{"compound": "atomic F adlayer on Al/Ru-terminated RuAl(110)", "system": "in-plane cell area 1.01 nm²", "method": "rev-vdW-DF2", "remark": "at best metastable in rev-vdW-DF2", "work function (11.8 per nm²) [eV]": 6.05, "mean Bader charge per adsorbate (11.8 per nm²) [e]": -0.82}
{"compound": "Ir(111)-(2×2) with 0.25 ML of O in fcc sites", "system": "Cl atom (bonded to Nb, and to Ir of the surface; one of 2 alike) of intact adsorbed NbCl5, at a coverage of 0.98/nm²", "method": "PBEsol ΔSCF on r2SCAN+rVV10 geometries", "remark": "not checked against measurements; partly dissociated, with a bond stretched by over 18%; at best metastable, as a reacted form is lower; a bond of the surface opens", "core-level Cl 2p3/2 binding-energy shift (relative to Cl bonded to Nb in gaseous NbCl5, a mean over 5 such atoms, after adding the adsorbate-free surface's work function) [eV]": -2.20}
{"compound": "glassy GeO2", "system": "one He atom, lowest-energy site in one cell, centered 3.21 Å from the nearest atom of the pristine glass, shortest contact He–O 3.21 Å", "method": "r2SCAN on r2SCAN+rVV10 geometries", "remark": "not checked against measurements; a learned potential made the glass", "solution energy (from the free gas, negative if bound) [eV]": 0.00}
{"compound": "O2 as a molecular interstitial in an amorphous oxide with cation composition Ga:Zn = 1:2", "system": "void-adjacent site where it sits as triplet O2 in charge state 0, one O not bonded to any metal, the other bonded to Zn at 2.49 Å", "method": "r2SCAN", "remark": "a learned potential made the glass; not checked against measurements, and a related check on crystals missed; one site in one model", "effective correlation energy U [eV]": 0.09}
{"compound": "LiF", "space_group": "Fm-3m", "system": "in shear on (111) along [11-2], other stresses relaxed", "method": "r2SCAN", "remark": "past the first instability in r2SCAN", "distance between the Li-F neighbours that the load stretches most (at 42% shear strain) [Å]": 2.350, "distance between the Li-F neighbours that the load stretches most (at 45.5% shear strain) [Å]": 2.389, "distance between the Li-F neighbours that the load stretches most (at 49% shear strain) [Å]": 2.430}
{"compound": "cubic GaAl3P4", "space_group": "P-43m, no. 215", "system": "substitutional Ta impurity at the Ga site, ordered alloy, chemical potentials referenced to the elemental phases", "method": "rev-vdW-DF2 with HSE06 band edges", "remark": "not checked against measurements", "formation energy with Fermi level in mid gap [eV]": 2.31, "most stable charge with Fermi level in mid gap [e]": 1}
{"compound": "zinc-blende InP", "space_group": "F-43m", "system": "P on In's site, charge +1, spin 1/2, about C3v symmetry, nucleus: In with 4 P at 2.56 to 2.57 Å, 10.51 Å from the atom with the most spin, mean of 3 alike", "method": "DD-PBE0 on HSE06 geometries", "remark": "its structure isn't quite that of the measured centre", "net spin on the atom (in its Voronoi cell) [electrons]": 0.003}
{"compound": "H transfer to the surface (Si3H8* → SiH3SiHSiH3* + H*) on the Si-terminated (112) slab of tetragonal WSi2 with a preadsorbed Cl layer of 8.0 atoms nm⁻²", "system": "in-plane cell area 1.24 nm²", "method": "harmonic transition-state theory on rev-vdW-DF2", "remark": "this method missed its lab check on clean surfaces' barriers; the surface itself rearranges; the layer rearranges into a lower form than its reference; the layer has a lower arrangement that the search missed; counts from the reactant's rearranged layer; the top may be too high, as its layer is in a higher form than the reactant's; may include a further rebuilding of the surface", "log10 of the forward rate constant in s⁻¹ (200 °C)": -5.1, "log10 of the forward rate constant in s⁻¹ (300 °C)": -2.3, "log10 of the forward rate constant in s⁻¹ (400 °C)": -0.3}